MgCd4Se2Te3 in Cm, neutral Se vacancy (site 2 of 2), 30-atom cell | PBEsol | calculated largest eigenvalue gap in the neighborhood of the Fermi level: 0.652 eV | calculated gap between the highest occupied and lowest unoccupied levels: 0.652 eV
monoclinic Sn2Hf2Ge4SO15 in Cm, No. 8, middle impurity pair | PBEsol | E(pair) − E(isolated defects): -0.290 eV
orthorhombic Sr3AsSb in Pmmn, No. 59 | PET-OMAD-S+D3(BJ) (machine-learned potential) | cell volume per atom: 32.7 A^3/atom
monoclinic Ga4InAs5 in Cm, No. 8, point defect Si_As (site 4 of 5), 1 out of 15 | PBEsol | calculated largest eigenvalue gap in the neighborhood of the Fermi level: 0.258 eV | calculated gap between the highest occupied and lowest unoccupied levels: 0.000 eV [measured: Ga0.8In0.2As (alloy, F-43m): band gap = 1.13 eV (film, 300 K, direct; epitaxial single crystal on (100) GaAs, n = 1e17-1e18 cm-3, electroreflectance)]
Al2Au2Sr, (100)-cut slab, film thickness ~9 Å, plane indexed on the ordered lattice, Ge replacing the outermost Al atoms | PBEsol (remark: doubtful) | near-Fermi-level density of states (DOS, window half-width ≈ 0.2 eV): 0.514 states/eV per atom
Ruddlesden-Popper Ba2SnO4 in I4/mmm, C substituting for O (next to 1 Sn), 25% C | LDA | calculated gap between the highest occupied and lowest unoccupied levels: 0.000 eV
triclinic SnGe3Si12 in P1, No. 1, point defect V_Ge^× (site 1 of 3), cell size N_atoms = 48 | HSE06 (remark: doubtful: the moment doesn't fit the electron count, so bands are partly filled on this k-mesh) | calculated gap between the highest occupied and lowest unoccupied levels: 0.000 eV | total magnetic moment per cell: 0.500 μ_B | largest atomic spin magnetic moment: 0.057 μ_B
tetragonal SnTiSc2N in P4/mmm, No. 123, point defect P_N, 1 out of 6 | r2SCAN | near-Fermi-level density of states (DOS, window half-width ≈ 0.4 eV): 0.815 states/eV per atom
monoclinic Al2Cu2STe3 in C2, No. 5 | MACE-MPA-0 (machine-learned potential) | cell volume per atom: 25.7 A^3/atom
rhombohedral CuCo3S8 in R-3, No. 148, point defect Ni_Co, 1 out of 6 | LDA | near-Fermi-level density of states (DOS, window half-width ≈ 0.4 eV): 0.571 states/eV per atom | largest atomic spin magnetic moment: 0.001 μ_B
rhombohedral AlBiO3, point defect Ni_Bi, 1 out of 8 | PBEsol | total magnetic moment per cell: 2.936 μ_B | largest atomic spin magnetic moment: 1.660 μ_B
Ga6Te4SeS, point defect V_Te^× (site 4 of 4) in a sheet, 60-atom cell, μi = μi(pure element) | SevenNet-0 (machine-learned potential) | formation energy: 1.47 eV
cubic BiMgBa2O6 in Fm-3m, No. 225, point defect Ca_Mg, 1 out of 4 | MVS | near-Fermi-level density of states (DOS, window half-width ≈ 0.4 eV): 0.703 states/eV per atom
trigonal Sn4NbS8Se2 in P-3m1, No. 164, point defect Cl_Se, 1 out of 6 | HSE06+D3(BJ) (remark: doubtful: the cells may differ in a second way, such as a distortion that only some of them made, so their differences needn't come from the stated change) | substitution energy E_sub: -0.41 eV
rhombohedral Cu5Ag2Ni in R3m, No. 160, point defect Cd_Ag (next to 6 Ag and 6 Cu), 25% Cd doping | r2SCAN (remark: doubtful) | spin polarization near EF: -26.01 % | total magnetic moment per cell: 0.740 μ_B | largest atomic spin magnetic moment: 0.437 μ_B
rhombohedral SnGe4Se4Te(11-20) in R3m, No. 160, 4.0 Å thin film | PBEsol | calculated Eg: 0.97 eV
cubic PtCa6O8 in Fm-3m, No. 225, point defect N_O (6-fold site), 1 out of 32 | SevenNet-0 (machine-learned potential) | substitution energy E_sub: 4.93 eV
orthorhombic GaMnB in Cmmm, No. 65 | PBEsol+DMFT | largest screened d-shell local moment in the paramagnetic phase: 0.383 μ_B | largest equal-time local magnetic moment of any d shell: 1.881 μ_B | quasiparticle mass enhancement factor m*/mb: 1.496
trigonal In3CuAg8 in P3m1, No. 156 | SG4 | near-Fermi-level density of states (DOS, window half-width ≈ 0.4 eV): 0.294 states/eV per atom
trigonal Ni2YMgSi2 in P-3m1, No. 164 | PBEsol | lowest optical-branch frequency at the BZ center (negative for an imaginary mode): 100.1 cm-1
hexagonal PtTe in P63/mmc, No. 194 | PBEsol | ΔEf: -0.21 eV per atom
orthorhombic Ni5Pt6Si(010) in Cmmm, No. 65, 11.5 Å thin film | r²SCAN+rVV10 | magnetization M: 0.47 μB/atom
tetragonal Al3CuRu in I4mm, No. 107 | MACE-MPA-0 (machine-learned potential) (remark: without LO-TO splitting) | highest-frequency Γ mode without LO–TO splitting: 386 cm-1
Hf3Ta2NbN6 in P3m1, neutral Nb-on-Hf antisite (site 2 of 3), 48-atom cell | MVS | near-Fermi-level density of states (DOS, window half-width ≈ 0.4 eV): 0.277 states/eV per atom
tetragonal SnPb4SSe4(110) in I4/m, No. 87, 13.5 Å thin film | LAK | electron affinity χ: 3.17 eV
rhombohedral TlRuF6 in R-3, No. 148, point defect Pd_Ru, 1 out of 4 | HSE06 | calculated largest eigenvalue gap in the neighborhood of the Fermi level: 1.682 eV | calculated gap between the highest occupied and lowest unoccupied levels: 0.000 eV | total magnetic moment per cell: 8 μ_B | largest atomic spin magnetic moment: 1.885 μ_B
hexagonal Zn3S2Se in P63mc, No. 186, point defect Zn_i^×, cell size N_atoms = 48 | DD-r²SCANH | calculated gap between the highest occupied and lowest unoccupied levels: 1.222 eV
cubic BiSnCu in F-43m, No. 216, point defect In_Sn, 1 out of 8 | mBEEF | calculated gap between the highest occupied and lowest unoccupied levels: 0.000 eV
ZrTiCSe in P63mc, Si substituting for C, 1 in 8 | HSE06 | near-Fermi-level density of states (DOS, window half-width ≈ 0.4 eV): 0.239 states/eV per atom
trigonal Ga2In3ScN6 in P3m1, No. 156, point defect V_N^× (site 3 of 6), cell size N_atoms = 36 | r2SCAN | average outward breathing displacement of the defect's nearest neighbours: -0.117 Å | maximum host-atom displacement: 0.136 Å
tetragonal TaZr4C4(100) in I4/m, No. 87, 7.3 Å thin film | HISS | work function: 3.25 eV
tetragonal Zn2CdSTe2 in I-4m2, No. 119, point defect V_Te^×, cell size N_atoms = 30 | GW (G0W0@r²SCAN) | calculated largest eigenvalue gap in the neighborhood of the Fermi level: 2.176 eV | calculated gap between the highest occupied and lowest unoccupied levels: 2.176 eV